DFT results

DD-r2SCANH with spin-orbit coupling predicts that LuTa7O19 (No. 188) has a DD-r²SCANH direct–fundamental gap difference E_g,dir − E_g of 0.09 eV.
DD-r2SCANH with spin-orbit coupling predicts that BaTiN2 (No. 129) has a DD-r²SCANH direct–fundamental gap difference E_g,dir − E_g of 0.19 eV.
DD-r2SCANH with spin-orbit coupling predicts that CuMgVO4 (No. 63) has a DD-r²SCANH direct–fundamental gap difference E_g,dir − E_g of 0.19 eV.
DD-r2SCANH with spin-orbit coupling gives Cd3Se2S (No. 9) a DD-r²SCANH direct–fundamental gap difference E_g,dir − E_g of 0.00 eV.
DD-r2SCANH with spin-orbit coupling gives LiNbO3-type ZnSnO3 (R3c) a DD-r²SCANH direct–fundamental gap difference E_g,dir − E_g of 0.00 eV.
DD-r2SCANH predicts that VBO4 (No. 82) has a DD-r²SCANH direct–fundamental gap difference E_g,dir − E_g of 0.00 eV.
DD-r2SCANH with spin-orbit coupling predicts that indium arsenate (InAsO4) (No. 14) has a DD-r²SCANH direct–fundamental gap difference E_g,dir − E_g of 0.00 eV.
DD-r2SCANH with spin-orbit coupling gives Sr2Ca2Bi2O (No. 139) a DD-r²SCANH direct–fundamental gap difference E_g,dir − E_g of 0.13 eV.
DD-r2SCANH with spin-orbit coupling gives In3AlAs4 (P-43m) a DD-r²SCANH direct–fundamental gap difference E_g,dir − E_g of 0.00 eV.
DD-r2SCANH with spin-orbit coupling gives Ge3SiO8 (No. 154) a DD-r²SCANH direct–fundamental gap difference E_g,dir − E_g of 0.03 eV.
DD-r2SCANH with spin-orbit coupling gives LaNb7O12 (No. 14) a DD-r²SCANH direct–fundamental gap difference E_g,dir − E_g of 0.00 eV.
DD-r2SCANH with spin-orbit coupling gives Zn4V2O9 (No. 4) a DD-r²SCANH direct–fundamental gap difference E_g,dir − E_g of 0.02 eV.